Computed values

Formula; Symmetry; Case; Theory; Remark; Result
Zn3SbTe2; Cmc21; (130) surface; r²SCAN+rVV10; -; work function 5.15 eV
orthorhombic Li2TiTeO6; No. 34; -; DD-r²SCANH with spin-orbit coupling; -; minimum direct energy gap less the fundamental gap with the dielectric-dependent hybrid DD-r²SCANH 0.00 eV
rhombohedral Ge31ReTe8Se24; No. 160; -; r²SCAN+rVV10; the magnetic order is undecided; net magnetization 0.02 μB/atom
triclinic CeTi14Sn4TcO40; No. 1; -; DFT-r2SCAN; -; ΔH_f -2.92 eV/atom